Computed values

Formula	Space group	System	Theory	Remark	Result
MgZnO2	P3m1	+3% biaxial strain in the (0001) plane, other dimensions held	GGA-PBE	-	average nearest-neighbor distance ⟨dNN⟩ 2.035 Å; shortest Mg–X distance (X in the first shell) 2.033 Å; maximum first-shell bond length around magnesium 2.038 Å
PdPtGe	Pm	+1.6% biaxial strain in the (010) plane, other dimensions held	GGA-PBE	-	average nearest-neighbor distance ⟨dNN⟩ 2.561 Å; shortest Pt–X distance (X in the first shell) 2.504 Å; maximum first-shell bond length around platinum 3.016 Å
CdSiCS	P3m1	-1.5% strain along [0001], no Poisson relaxation	GGA-PBEsol	-	average nearest-neighbor distance ⟨dNN⟩ 2.069 Å; shortest C–X distance (X in the first shell) 1.974 Å; maximum first-shell bond length around carbon 2.173 Å
TiSiO₄	Cmmm	+3% biaxial (001) strain at constant perpendicular cell length	LDA	-	average nearest-neighbor distance ⟨dNN⟩ 1.845 Å; shortest Si–X distance (X in the first shell) 1.808 Å; maximum first-shell bond length around silicon 1.866 Å
Cu2SSe	P3m1	+1.5% biaxial strain in the (0001) plane, other dimensions held	LDA	-	average nearest-neighbor distance ⟨dNN⟩ 2.264 Å; shortest Cu–X distance (X in the first shell) 2.219 Å; maximum first-shell bond length around copper 2.358 Å
C	Fd-3m	-1.5% biaxial strain in the (001) plane, other dimensions held	GGA-PBE	-	average nearest-neighbor distance ⟨dNN⟩ 1.532 Å; shortest C–X distance (X in the first shell) 1.532 Å; maximum first-shell bond length around carbon 1.532 Å
PbGeF₈	C2/m	in the SnGeF₈ lattice	PBE+D3(BJ)	-	average nearest-neighbor distance ⟨dNN⟩ 1.887 Å; mean distance d_avg of the 6 nearest atoms from the Pb site 2.055 Å
CaGaGeH	P3m1	biaxially strained by -1% in the (0001) plane	GGA-PBE	doubtful	average nearest-neighbor distance ⟨dNN⟩ 2.093 Å
TiSe₂	-	sheet	GGA-PBE	-	average nearest-neighbor distance ⟨dNN⟩ 2.565 Å; vertical distance between the top and bottom atoms 3.100 Å; unit cell dimension a 3.540 Å; mean distance d_avg of the 6 nearest atoms from the Ti site 2.565 Å
MoSeTe	-	sheet	GGA-PBEsol	-	average nearest-neighbor distance ⟨dNN⟩ 2.596 Å; vertical distance between the top and bottom atoms 3.605 Å; unit cell dimension a 3.319 Å; mean distance d_avg of the 6 nearest atoms from the Mo site 2.633 Å
MoAl₁₂	Im-3	shear strain of +1.5% between the [110] and [001] directions	GGA-PBEsol	-	average nearest-neighbor distance ⟨dNN⟩ 2.715 Å; shortest Mo–X distance (X in the first shell) 2.706 Å; maximum first-shell bond length around molybdenum 2.726 Å
NbV₃O₈	Pmmm	shear strain of +4.5% between the [100] and [010] directions	GGA-PBEsol	-	average nearest-neighbor distance ⟨dNN⟩ 1.925 Å; shortest O–X distance (X in the first shell) 1.905 Å; maximum first-shell bond length around oxygen 1.979 Å
TiN	P6₃/mmc	+2% strain along [11-20], no Poisson relaxation	GGA-PBEsol	-	average nearest-neighbor distance ⟨dNN⟩ 2.123 Å; shortest N–X distance (X in the first shell) 2.111 Å; maximum first-shell bond length around nitrogen 2.173 Å
MnFePd₃Ni₃	P-4m2	-2.4% biaxial (100) strain at constant perpendicular cell length	GGA-PBEsol	-	average nearest-neighbor distance ⟨dNN⟩ 2.496 Å; shortest Mn–X distance (X in the first shell) 2.570 Å; maximum first-shell bond length around manganese 2.668 Å
SnSi4Ge5	Imm2	+2% biaxial strain in the (001) plane, other dimensions held	r²SCAN	-	average nearest-neighbor distance ⟨dNN⟩ 2.449 Å; shortest Si–X distance (X in the first shell) 2.425 Å; maximum first-shell bond length around silicon 2.462 Å
Hf₂TiCrN₄	P2/m	+1.5% biaxial (100) strain at constant perpendicular cell length	GGA-PBE	-	average nearest-neighbor distance ⟨dNN⟩ 2.196 Å; shortest N–X distance (X in the first shell) 2.177 Å; maximum first-shell bond length around nitrogen 2.251 Å
Ga₂AlN₃	P6₃mc	shear strain of +3.38% between the [0001] and [11-20] directions	GGA-PBEsol	-	average nearest-neighbor distance ⟨dNN⟩ 1.915 Å; shortest Al–X distance (X in the first shell) 1.897 Å; maximum first-shell bond length around aluminum 1.919 Å
PtLiSi	F-43m	+3% biaxial (001) strain at constant perpendicular cell length	GGA-PBEsol	-	average nearest-neighbor distance ⟨dNN⟩ 2.505 Å; shortest Si–X distance (X in the first shell) 2.505 Å; maximum first-shell bond length around silicon 2.505 Å
Ni₃Cu₃Sn₂	Pm	shear strain of +3% between the [010] and [001] directions	GGA-PBEsol	-	average nearest-neighbor distance ⟨dNN⟩ 2.549 Å; shortest Sn–X distance (X in the first shell) 2.589 Å; maximum first-shell bond length around tin 2.735 Å
GaBP₂	R3m	in the InBP₂ lattice	GGA-PBE	-	average nearest-neighbor distance ⟨dNN⟩ 2.186 Å; mean distance d_avg of the 4 nearest atoms from the Ga site 2.403 Å
TaW	Cmmm	in the HfW lattice	GGA-PBE	-	average nearest-neighbor distance ⟨dNN⟩ 2.864 Å; mean distance d_avg of the 8 nearest atoms from the Ta site 2.880 Å
RuCo₂Si₆	P-3m1	+2% biaxial (11-20) strain at constant perpendicular cell length	GGA-PBEsol	-	average nearest-neighbor distance ⟨dNN⟩ 2.319 Å; shortest Ru–X distance (X in the first shell) 2.457 Å; maximum first-shell bond length around ruthenium 2.560 Å
Co₉S₈	Fm-3m	+2% biaxial (001) strain at constant perpendicular cell length	r²SCAN	-	average nearest-neighbor distance ⟨dNN⟩ 2.151 Å; shortest S–X distance (X in the first shell) 2.111 Å; maximum first-shell bond length around sulfur 2.398 Å
B20 NiSi	-	+3% strain along [110], no Poisson relaxation	GGA-PBE	-	average nearest-neighbor distance ⟨dNN⟩ 2.388 Å; shortest Si–X distance (X in the first shell) 2.370 Å; maximum first-shell bond length around silicon 2.495 Å
Ti₄Nb₄Si₅Ge₃	Pm	+1.5% strain along [100], no Poisson relaxation	GGA-PBEsol	-	average nearest-neighbor distance ⟨dNN⟩ 2.589 Å; shortest Ge–X distance (X in the first shell) 2.553 Å; maximum first-shell bond length around germanium 3.107 Å
MoReS3Se	Pmm2	+1.2% shear strain between [001] and [100]	PBE+D3(BJ)	-	average nearest-neighbor distance ⟨dNN⟩ 2.411 Å; shortest Se–X distance (X in the first shell) 2.526 Å; maximum first-shell bond length around selenium 2.541 Å
CaBi2SnO6	R-3	+1.5% biaxial strain in the (0001) plane, other dimensions held	GGA-PBE	-	average nearest-neighbor distance ⟨dNN⟩ 2.181 Å; shortest O–X distance (X in the first shell) 2.114 Å; maximum first-shell bond length around oxygen 2.551 Å
WP	I4₁md	in the TaP lattice	GGA-PBEsol	-	average nearest-neighbor distance ⟨dNN⟩ 2.517 Å; mean distance d_avg of the 6 nearest atoms from the W site 2.517 Å
InGaSSe	-	sheet, -1.5% in-plane biaxial strain	LDA	-	average nearest-neighbor distance ⟨dNN⟩ 2.460 Å; vertical distance between the top and bottom atoms 5.030 Å; shortest In–X distance (X in the first shell) 2.557 Å; maximum first-shell bond length around indium 2.566 Å
MgBi₂HfO₆	R3	in the MgBi₂TiO₆ lattice	LDA	-	average nearest-neighbor distance ⟨dNN⟩ 2.057 Å; mean distance d_avg of the 6 nearest atoms from the Hf site 2.038 Å
corundum-type Ga₂O₃	-	shear strain of +3% between the [0001] and [1-100] directions	GGA-PBEsol	-	average nearest-neighbor distance ⟨dNN⟩ 1.925 Å; shortest Ga–X distance (X in the first shell) 1.921 Å; maximum first-shell bond length around gallium 2.115 Å
Ca2HfNbO6	P4/mmm	on the lattice of Sr2HfNbO6	GGA-PBEsol	-	average nearest-neighbor distance ⟨dNN⟩ 2.186 Å; mean distance d_avg of the 12 nearest atoms from the Ca site 2.869 Å